DFT results

When W8TaZr3 in P3m1, trigonal is calculated with PET-OMat-S (machine-learned potential), the isotropic aggregate VS is 2.246 km s⁻¹ and the Debye characteristic temperature from elastic data is 284.4 K.